First-principles data

We ran DFT-r2SCAN on NaPb3 (space group #221) and found that its net magnetic moment is 0.00 μB per atom.

When CsCoFeF7 (space group P4mm) is calculated with r2SCAN+U, the net magnetic moment is 0.00 μB per atom.

We ran DFT-r2SCAN on Co2VO4 (space group R3m) and found that its net magnetic moment is 0.57 μB per atom. Measurements on Co2VO4 (spinel, Fd-3m) find a saturation moment per atom of 0.03 μB.

We ran DFT-r2SCAN on LiTa2S4 (space group P-6m2) and found that its largest atomic moment is 0.33 μB, its magnetisation is 0.04 T, its size of the spin polarisation at Fermi level is 28 % and its lead of parallel spins over the best other order is 0.0 meV per magnetic atom.

We ran DFT-r2SCAN on Ni2O(PO4) (space group I41/amd) and found that its volume is 10.3 Å³ per atom.

When TbCu3S3 (space group #148) is calculated with DFT-HSE06, the density is 5.90 g/cm³ and the energy above competing phases is -15 meV/atom. In experiments on TbCu3S3 (trigonal, P-3), the density is 5.86 g/cm³ (X-ray density).

We ran r2SCAN+U on Ca5Mn2O7 (space group #71) and found that its volume is 12.9 Å³ per atom.

We ran r2SCAN+U on FeReO5 (space group #15) and found that its formation energy is -1.67 eV per atom.